compound, method, remark, result, experiment
Si/Si0.5Ge0.5 interface grown on Si0.84375Ge0.15625(001), HSE06 + SOC, -, band offset CBM(Si0.5Ge0.5) − CBM(Si) 0.278 eV; band offset VBM(Si) − VBM(Si0.5Ge0.5) -0.446 eV; calculated E_g(Si) 1.03 eV; calculated E_g(Si0.5Ge0.5) 0.858 eV, "the interface of Si with Si0.5Ge0.5: conduction band offset 185 meV (Si0.5Ge0.5's edge is the higher, film, 298 K, strain-symmetrized superlattice, I-V transport), valence band offset 240 meV (Si0.5Ge0.5's edge is the higher, film, strained, on Si0.75Ge0.25 buffer, error 60 meV, in situ x-ray photoemission)"
In0.8125Al0.1875As0.75P0.25/InP interface grown on InP(001), HSE06 + SOC, -, band offset CBM(InP) − CBM(In0.8125Al0.1875As0.75P0.25) 0.0962 eV; band offset VBM(In0.8125Al0.1875As0.75P0.25) − VBM(InP) 0.302 eV; calculated E_g(In0.8125Al0.1875As0.75P0.25) 0.986 eV; calculated E_g(InP) 1.38 eV, -
AlAs0.8125P0.1875/AlP interface grown on GaAs(001), HSE06 + SOC, -, band offset CBM(AlP) − CBM(AlAs0.8125P0.1875) -0.354 eV; band offset VBM(AlAs0.8125P0.1875) − VBM(AlP) 0.281 eV; calculated E_g(AlAs0.8125P0.1875) 1.96 eV; calculated E_g(AlP) 1.89 eV, -
LaScO3/La0.5Y0.5ScO3 interface grown on LaScO3(001), a dielectric-dependent hybrid + SOC, this method failed a lab check: barrier for electrons, band offset CBM(La0.5Y0.5ScO3) − CBM(LaScO3) 0.0460 eV, -
GaAs0.5Sb0.5/In0.5Al0.0625Ga0.4375As interface grown on AlP0.375Sb0.625(001), HSE06 + SOC, -, band offset CBM(In0.5Al0.0625Ga0.4375As) − CBM(GaAs0.5Sb0.5) -0.392 eV; band offset VBM(GaAs0.5Sb0.5) − VBM(In0.5Al0.0625Ga0.4375As) 0.394 eV; calculated E_g(GaAs0.5Sb0.5) 0.707 eV; calculated E_g(In0.5Al0.0625Ga0.4375As) 0.710 eV, -
Zn0.1875Mg0.8125S/In0.5Al0.5P interface grown on Ge(110), HSE06 + SOC, this method failed a lab check: barrier for electrons, band offset CBM(In0.5Al0.5P) − CBM(Zn0.1875Mg0.8125S) -0.245 eV, -
Al0.6875Ga0.3125As0.3125P0.6875/Al0.6875Ga0.3125P interface grown on AlP(001), HSE06 + SOC, -, band offset CBM(Al0.6875Ga0.3125P) − CBM(Al0.6875Ga0.3125As0.3125P0.6875) -0.0362 eV; band offset VBM(Al0.6875Ga0.3125As0.3125P0.6875) − VBM(Al0.6875Ga0.3125P) 0.259 eV; calculated E_g(Al0.6875Ga0.3125As0.3125P0.6875) 2.00 eV; calculated E_g(Al0.6875Ga0.3125P) 2.22 eV, -
AlAs/Al0.0625Ga0.9375As interface grown on GaAs(001), HSE06 + SOC, -, band offset CBM(Al0.0625Ga0.9375As) − CBM(AlAs) -0.0485 eV; band offset VBM(AlAs) − VBM(Al0.0625Ga0.9375As) -0.550 eV; calculated E_g(AlAs) 1.97 eV; calculated E_g(Al0.0625Ga0.9375As) 1.37 eV, -